Relaxed structures from a DFT study of Fe on In's site at the In core of the 90° Shockley partial in InP (F-43m)

They can include metastable forms and reference structures, such as a clean host or a free molecule. Learned potentials proposed many of the starting structures, and made any amorphous part.

The defect in the dipole's cell (FeIn287P288, net moment 3 μB), relaxed in r2SCAN:
576
Lattice="20.4103 -20.5032 0.021 22.9027 20.5032 -0.0398 0 0 16.707" pbc="T T T"
P 11.416 -10.67 0.022
P 18.673 -10.677 0.007
In 21.087 -9.823 0.004
P 21.135 -7.263 0.007
P 28.302 -7.266 0.001
In 8.95 -6.379 0.011
In 23.544 -6.398 0.003
In 30.702 -6.427 0.02
P 30.776 -3.867 0.004
P 37.694 -3.921 -0.005
P 8.856 -3.816 0.005
P 23.688 -3.838 -0.001
In 18.926 -2.985 0
In 8.168 0.48 0.045
P 36.881 2.936 -0.007
P 22.064 2.99 -0.009
P 15.006 3.111 0.002
In 10.281 3.944 -0.007
In 17.385 3.91 0.006
In 24.486 3.865 -0.013
P 24.597 6.421 -0.007
P 31.881 6.358 0.033
P 17.442 6.451 0.008
In 34.305 7.246 -0.007
In 12.662 7.271 -0.01
In 19.836 7.291 -0.002
In 27.02 7.265 -0.003
P 12.651 9.806 -0.01
P 19.844 9.84 0.002
P 27.052 9.829 -0.009
In 15.047 10.64 0.032
In 22.241 10.701 -0.011
In 29.472 10.683 0.002
P 29.44 13.249 -0.019
P 22.192 13.258 -0.017
In 17.393 14.038 -0.006
In 24.596 14.113 -0.024
In 19.64 17.499 -0.034
In 31.871 3.775 0.101
P 15.008 13.184 0.081
In 14.543 0.601 0.218
In 33.177 -3.069 0.264
P 33.927 -0.613 0.875
In 12.071 0.607 1.529
P 36.004 -0.614 1.761
In 12.673 -6.316 2.039
P 12.762 -3.733 1.95
P 30.033 -0.492 1.998
In 25.372 0.445 1.994
In 40.875 0.446 2.03
P 11.431 3.048 2.044
In 9.059 7.305 2.047
In 23.234 17.517 2.043
P 22.884 20.067 2.01
P 17.631 -17.507 2.088
In 20.04 -16.65 2.087
P 19.915 -14.095 2.09
P 27.08 -14.043 2.072
In 15.027 -13.269 2.098
In 22.319 -13.24 2.087
P 15.035 -10.686 2.094
P 22.286 -10.684 2.089
P 29.449 -10.663 2.083
In 31.861 -9.885 2.093
In 10.212 -9.769 2.114
In 17.461 -9.825 2.097
In 24.684 -9.82 2.088
P 31.847 -7.352 2.091
P 17.514 -7.255 2.102
P 24.719 -7.265 2.088
P 10.23 -7.179 2.1
In 19.941 -6.404 2.096
In 27.119 -6.417 2.085
P 27.222 -3.861 2.076
P 5.229 -3.815 2.101
P 20.091 -3.842 2.102
In 36.518 -3.122 2.099
In 22.518 -2.967 2.084
In 29.619 -3.031 2.087
In 7.65 -2.92 2.132
In 15.286 -2.932 2.068
P 15.899 -0.44 2.128
P 22.925 -0.425 2.061
In 4.785 0.436 2.116
In 18.275 0.43 2.113
P 4.388 2.981 2.07
P 18.508 2.986 2.091
P 25.703 2.992 2.062
In 35.545 3.712 2.082
In 28.163 3.82 2.069
In 6.737 3.919 2.052
In 20.902 3.859 2.087
In 13.794 3.958 2.066
P 35.507 6.315 2.068
P 21.005 6.415 2.087
P 28.24 6.391 2.078
P 13.845 6.487 2.092
In 30.676 7.237 2.126
In 16.252 7.275 2.099
In 23.407 7.283 2.084
P 16.249 9.817 2.115
P 23.437 9.842 2.081
P 30.703 9.822 2.091
In 18.64 10.673 2.093
In 25.848 10.699 2.079
P 18.589 13.223 2.091
P 25.814 13.262 2.069
In 20.976 14.094 2.073
In 28.229 14.126 2.074
P 20.847 16.648 2.054
In 34.229 -6.524 2.216
P 7.239 -0.377 2.233
P 33.033 2.878 2.237
P 34.168 -3.992 2.385
In 32.355 0.399 2.633
P 12.334 -0.432 3.884
In 28.822 0.424 4.038
In 37.112 0.422 3.988
In 11.635 -2.896 4.099
P 3.538 -0.449 4.149
P 26.429 -0.437 4.134
P 39.6 -0.434 4.057
In 1.133 0.434 4.141
P 14.927 2.976 4.131
P 7.874 3.114 4.146
In 39.29 3.837 4.131
In 10.26 3.958 4.133
P 10.257 6.494 4.128
P 24.44 16.649 4.138
In 19.646 17.53 4.133
P 21.225 -17.519 4.18
In 23.618 -16.655 4.182
P 16.278 -14.103 4.18
P 23.504 -14.102 4.179
In 18.697 -13.247 4.178
In 25.893 -13.239 4.179
P 11.419 -10.682 4.193
P 18.677 -10.685 4.179
P 25.852 -10.691 4.178
In 28.247 -9.857 4.174
In 13.832 -9.775 4.176
In 21.09 -9.83 4.178
P 21.137 -7.27 4.179
P 28.248 -7.32 4.176
P 13.86 -7.188 4.16
In 30.661 -6.581 4.185
In 16.309 -6.369 4.188
In 23.543 -6.403 4.176
In 9.027 -6.244 4.191
P 30.64 -4.062 4.159
P 37.708 -3.895 4.2
P 16.428 -3.803 4.2
P 23.68 -3.846 4.171
P 9.063 -3.633 4.192
In 3.938 -2.992 4.178
In 18.896 -2.966 4.186
In 26.088 -2.985 4.163
P 19.345 -0.433 4.245
In 14.726 0.406 4.214
In 21.779 0.439 4.183
P 29.353 2.946 4.18
P 22.084 2.989 4.17
P 36.856 2.969 4.152
In 17.316 3.838 4.17
In 24.504 3.857 4.156
P 17.41 6.395 4.184
P 24.614 6.42 4.165
P 31.876 6.351 4.235
In 34.307 7.23 4.162
In 12.655 7.302 4.178
In 19.806 7.256 4.175
In 27.035 7.279 4.163
P 12.644 9.837 4.177
P 19.828 9.81 4.176
P 27.079 9.849 4.162
In 15.054 10.626 4.211
In 22.224 10.681 4.17
In 29.501 10.729 4.171
P 22.175 13.237 4.162
P 29.508 13.313 4.155
In 17.395 14.056 4.185
In 24.576 14.094 4.155
In 31.854 3.767 4.321
P 15.028 13.161 4.258
In 8.358 0.598 4.363
In 32.93 -3.11 4.463
P 32.244 -0.631 5.105
In 10.835 0.597 5.646
P 30.166 -0.632 5.949
P 36.134 -0.49 6.138
In 29.581 -3.124 6.236
In 40.828 0.432 6.152
P 11.434 3.04 6.182
In 13.822 3.866 6.229
In 28.129 3.852 6.243
P 13.837 6.419 6.244
In 9.059 7.295 6.224
In 25.844 10.68 6.25
P 25.801 13.241 6.24
In 20.971 14.096 6.248
In 28.214 14.101 6.236
P 20.836 16.653 6.227
In 23.223 17.522 6.225
P 22.859 20.072 6.187
P 17.603 -17.517 6.265
In 20.016 -16.66 6.268
P 19.902 -14.102 6.271
P 27.081 -14.06 6.276
In 15.069 -13.225 6.27
In 22.308 -13.248 6.27
P 15.051 -10.655 6.262
P 22.276 -10.69 6.271
P 29.449 -10.668 6.263
In 31.854 -9.864 6.289
In 10.215 -9.773 6.279
In 17.477 -9.816 6.267
In 24.675 -9.83 6.268
P 17.526 -7.254 6.263
P 24.705 -7.277 6.269
P 31.846 -7.329 6.296
P 10.228 -7.182 6.275
In 19.95 -6.404 6.267
In 27.107 -6.447 6.27
In 12.666 -6.306 6.269
P 27.186 -3.896 6.264
P 5.201 -3.849 6.255
P 20.098 -3.847 6.265
P 12.737 -3.719 6.279
In 22.523 -2.975 6.263
In 36.506 -3.034 6.271
In 7.607 -2.924 6.254
In 15.241 -2.918 6.309
P 6.982 -0.435 6.277
P 22.928 -0.435 6.274
In 4.615 0.427 6.273
In 18.113 0.435 6.322
In 25.341 0.459 6.252
P 4.376 2.984 6.253
P 18.482 2.978 6.262
P 25.684 3.003 6.256
In 20.89 3.843 6.254
In 35.637 3.837 6.277
In 6.743 3.895 6.258
P 20.998 6.403 6.261
P 28.23 6.414 6.26
P 35.556 6.402 6.253
In 16.233 7.254 6.273
In 23.404 7.267 6.252
In 30.664 7.261 6.301
P 16.242 9.799 6.296
P 23.432 9.827 6.255
P 30.699 9.838 6.266
In 18.635 10.655 6.265
P 18.592 13.204 6.264
In 34.238 -6.516 6.36
P 15.651 -0.38 6.439
P 33.217 2.938 6.416
P 34.188 -3.978 6.465
In 33.826 0.45 6.81
P 10.544 -0.442 8.013
In 29.116 0.432 8.182
In 37.356 0.395 8.189
P 13.887 -7.221 8.339
P 37.691 -3.922 8.349
In 3.96 -2.984 8.35
In 26.096 -2.958 8.345
In 11.262 -2.906 8.262
P 26.622 -0.431 8.266
P 39.754 -0.449 8.287
In 1.106 0.429 8.347
In 8.159 0.417 8.35
In 21.74 0.441 8.346
P 36.878 2.934 8.348
P 7.929 2.987 8.32
P 29.389 2.975 8.308
P 14.999 3.101 8.341
In 39.289 3.848 8.328
In 10.276 3.922 8.255
In 24.484 3.862 8.343
P 24.595 6.418 8.348
P 10.252 6.459 8.302
In 34.306 7.245 8.345
In 12.655 7.263 8.325
P 12.648 9.8 8.339
P 27.051 9.824 8.345
In 22.235 10.693 8.343
P 22.182 13.249 8.337
P 29.438 13.244 8.333
In 17.391 14.036 8.347
In 24.585 14.101 8.329
P 24.454 16.657 8.312
In 19.637 17.498 8.322
P 21.221 -17.52 8.358
In 23.616 -16.656 8.362
P 16.279 -14.093 8.363
P 23.51 -14.098 8.358
In 18.697 -13.24 8.362
In 25.895 -13.211 8.357
P 11.416 -10.671 8.372
P 18.673 -10.677 8.361
P 25.874 -10.661 8.357
In 13.838 -9.797 8.357
In 21.087 -9.823 8.359
In 28.276 -9.822 8.355
P 21.134 -7.263 8.36
P 28.301 -7.27 8.359
In 8.946 -6.372 8.364
In 16.33 -6.397 8.357
In 23.544 -6.398 8.357
In 30.7 -6.43 8.375
P 30.775 -3.87 8.358
P 8.848 -3.814 8.357
P 16.474 -3.841 8.358
P 23.688 -3.838 8.354
In 18.922 -2.986 8.361
P 3.526 -0.447 8.39
P 19.325 -0.448 8.375
P 22.061 2.988 8.35
In 17.376 3.902 8.352
P 17.438 6.443 8.361
P 31.881 6.358 8.387
In 19.831 7.284 8.35
In 27.019 7.262 8.352
P 19.839 9.834 8.356
In 15.044 10.637 8.382
In 29.471 10.68 8.357
P 15.006 13.181 8.434
In 31.872 3.774 8.454
In 33.175 -3.068 8.616
In 14.537 0.592 8.566
P 33.927 -0.615 9.227
In 12.01 0.647 9.765
P 36.003 -0.614 10.123
P 12.732 -3.693 10.305
In 25.374 0.445 10.349
P 11.439 3.077 10.336
P 17.626 -17.509 10.446
In 20.034 -16.65 10.449
P 19.912 -14.095 10.447
P 27.089 -14.078 10.433
In 22.316 -13.241 10.445
P 15.034 -10.686 10.448
P 22.284 -10.684 10.444
P 29.451 -10.688 10.439
In 31.859 -9.894 10.443
In 24.682 -9.819 10.444
P 31.846 -7.359 10.445
P 24.719 -7.266 10.442
P 10.231 -7.183 10.447
In 27.119 -6.419 10.44
In 12.663 -6.286 10.394
P 27.223 -3.863 10.43
P 5.22 -3.821 10.449
In 22.518 -2.969 10.439
In 29.62 -3.032 10.441
In 15.266 -2.943 10.425
P 30.035 -0.494 10.352
P 22.927 -0.427 10.421
In 4.771 0.42 10.446
In 40.859 0.444 10.402
P 4.401 2.971 10.418
P 18.489 2.98 10.447
P 25.702 2.991 10.418
In 35.545 3.711 10.437
In 28.163 3.82 10.423
In 6.768 3.877 10.402
In 20.889 3.853 10.443
In 13.801 3.972 10.396
P 35.507 6.314 10.421
P 20.998 6.409 10.441
P 28.24 6.39 10.433
P 13.842 6.496 10.436
In 9.067 7.274 10.396
In 16.251 7.277 10.449
In 23.401 7.278 10.438
P 23.433 9.837 10.434
P 30.704 9.82 10.445
In 18.638 10.671 10.446
In 25.845 10.694 10.432
P 18.586 13.221 10.445
P 25.81 13.256 10.421
In 20.972 14.09 10.428
In 28.225 14.121 10.423
P 20.842 16.644 10.41
In 23.228 17.513 10.4
P 22.861 20.061 10.402
In 15.026 -13.27 10.453
In 10.214 -9.772 10.464
In 17.461 -9.827 10.451
P 17.514 -7.258 10.458
In 19.941 -6.406 10.451
P 20.092 -3.845 10.457
In 36.517 -3.121 10.455
In 7.637 -2.92 10.476
P 15.833 -0.443 10.52
In 18.226 0.427 10.49
In 30.676 7.236 10.479
P 16.246 9.817 10.467
In 34.227 -6.528 10.568
P 7.228 -0.377 10.569
P 33.034 2.878 10.591
P 34.167 -3.995 10.737
In 32.357 0.398 10.985
P 12.084 -0.359 12.245
In 37.112 0.422 12.345
P 39.596 -0.438 12.428
In 28.826 0.425 12.391
In 10.276 3.883 12.435
P 21.238 -17.519 12.533
In 23.635 -16.662 12.529
P 16.277 -14.104 12.534
P 23.508 -14.108 12.532
In 18.695 -13.248 12.533
In 25.897 -13.244 12.523
P 11.418 -10.682 12.546
P 18.676 -10.687 12.533
P 25.854 -10.695 12.529
In 28.251 -9.867 12.525
In 13.83 -9.771 12.526
In 21.088 -9.831 12.532
P 21.138 -7.273 12.532
P 28.249 -7.328 12.529
P 13.858 -7.182 12.506
In 30.662 -6.584 12.537
In 16.31 -6.371 12.542
In 23.543 -6.403 12.528
In 9.023 -6.272 12.537
P 30.641 -4.065 12.513
P 23.682 -3.847 12.524
P 9.048 -3.67 12.526
In 3.945 -2.989 12.529
In 18.894 -2.97 12.539
In 26.089 -2.984 12.516
In 11.582 -2.888 12.457
P 3.571 -0.445 12.52
P 26.435 -0.438 12.487
In 1.158 0.433 12.509
In 21.769 0.437 12.536
P 29.355 2.946 12.534
P 7.91 2.996 12.503
P 14.894 2.983 12.483
P 22.077 2.987 12.523
P 36.855 2.969 12.508
In 17.301 3.832 12.525
In 39.288 3.837 12.488
In 24.5 3.855 12.51
P 10.251 6.432 12.484
P 17.401 6.39 12.537
P 24.611 6.419 12.518
In 34.308 7.23 12.515
In 12.641 7.283 12.524
In 19.8 7.252 12.528
In 27.032 7.277 12.517
P 12.635 9.82 12.53
P 19.826 9.808 12.53
P 27.075 9.847 12.516
In 22.223 10.679 12.523
In 29.497 10.724 12.525
P 22.177 13.237 12.516
P 29.502 13.306 12.506
In 17.391 14.051 12.539
In 24.579 14.095 12.508
P 24.447 16.65 12.492
In 19.644 17.528 12.49
P 37.707 -3.9 12.555
P 16.425 -3.806 12.552
P 19.333 -0.435 12.6
In 14.588 0.422 12.558
Fe 7.749 0.698 12.561
P 31.876 6.35 12.589
In 15.046 10.617 12.563
P 15.024 13.154 12.611
In 31.855 3.766 12.674
In 32.932 -3.113 12.816
P 32.247 -0.633 13.459
P 30.168 -0.632 14.302
In 11.202 0.633 14.365
P 36.133 -0.492 14.492
P 7.24 -0.371 14.54
In 40.842 0.434 14.51
P 22.877 20.073 14.548
P 17.61 -17.515 14.618
In 20.025 -16.661 14.619
P 19.904 -14.103 14.624
P 27.091 -14.062 14.619
In 15.068 -13.226 14.623
In 22.31 -13.25 14.62
P 15.05 -10.656 14.61
P 22.277 -10.691 14.623
P 29.454 -10.68 14.614
In 31.856 -9.868 14.642
In 10.216 -9.777 14.634
In 17.477 -9.817 14.62
In 24.674 -9.827 14.615
P 17.528 -7.256 14.615
P 24.705 -7.275 14.619
P 31.846 -7.332 14.65
P 10.229 -7.187 14.628
In 19.952 -6.406 14.619
In 27.108 -6.447 14.619
In 12.666 -6.31 14.616
P 20.101 -3.85 14.615
P 27.187 -3.896 14.616
P 5.232 -3.818 14.608
P 12.733 -3.715 14.614
In 29.583 -3.124 14.588
In 22.525 -2.977 14.614
In 36.506 -3.035 14.624
In 7.652 -2.921 14.589
P 22.935 -0.438 14.618
In 4.778 0.433 14.577
In 25.345 0.459 14.601
P 4.408 2.981 14.598
P 18.472 2.978 14.615
P 25.685 3.003 14.607
P 11.425 3.119 14.576
In 20.884 3.843 14.606
In 35.636 3.839 14.631
In 6.77 3.898 14.589
In 13.857 3.897 14.602
In 28.129 3.853 14.596
P 13.833 6.438 14.603
P 20.997 6.404 14.614
P 28.23 6.415 14.613
P 35.554 6.403 14.607
In 9.071 7.281 14.575
In 16.236 7.26 14.628
In 23.404 7.271 14.605
P 16.242 9.803 14.65
P 23.437 9.833 14.608
P 30.699 9.838 14.62
In 18.637 10.657 14.618
In 25.849 10.691 14.603
P 18.595 13.206 14.617
P 25.815 13.255 14.594
In 20.975 14.098 14.601
In 28.23 14.121 14.589
P 20.844 16.655 14.581
In 23.232 17.524 14.579
In 34.238 -6.518 14.713
In 15.241 -2.914 14.659
In 18.08 0.436 14.661
In 30.664 7.261 14.655
P 34.189 -3.979 14.819
P 15.597 -0.366 14.761
P 33.217 2.938 14.77
In 33.83 0.451 15.163
P 10.537 -0.488 16.518
In 29.115 0.432 16.534
In 37.358 0.399 16.536
In 11.29 -2.976 16.635
P 26.622 -0.431 16.618
P 39.754 -0.45 16.635
P 21.236 -17.521 16.704
In 23.628 -16.657 16.703
P 16.279 -14.092 16.715
P 23.515 -14.099 16.706
In 18.698 -13.239 16.714
In 25.894 -13.201 16.697
P 25.874 -10.654 16.702
In 13.84 -9.804 16.706
In 28.277 -9.817 16.699
P 13.891 -7.229 16.682
In 16.331 -6.397 16.706
P 16.478 -3.839 16.701
In 3.983 -2.969 16.705
In 26.096 -2.958 16.697
P 3.633 -0.42 16.698
P 19.336 -0.447 16.694
In 1.179 0.431 16.677
In 21.748 0.442 16.683
P 7.926 3.029 16.687
P 29.388 2.975 16.661
In 39.292 3.85 16.678
P 10.256 6.475 16.671
P 24.476 16.672 16.665
